Calculated properties

With r²SCAN+rVV10//rev-vdW-DF2, we obtain for Al(CH3)2Cl adsorbed on Al/Ni-terminated NiAl(110) precovered with 1.2 iPr-amd per nm² (1.64 nm² cell, iPr-amd: N,N'-diisopropylacetamidinate) (remark: the same calculation in rev-vdW-DF2 missed its lab check on clean surfaces) an adsorption energy E_ads (negative = bound) of -1.18 eV.